{"compound": "monoclinic ClCs4F2H", "space_group": "P2/m, no. 10", "method": "r2SCAN+rVV10", "electron effective mass for density of states calculations [m₀]": 1.4, "conduction band effective density of states Nc at 300 K [per cm³]": 4e+19, "E_CB2 − E_CB1 [eV]": 0.00, "hole effective mass [m₀]": 10, "hole DOS effective mass [m₀]": 8.9, "300 K effective density of valence-band states NV [per cm³]": 6.7e+20}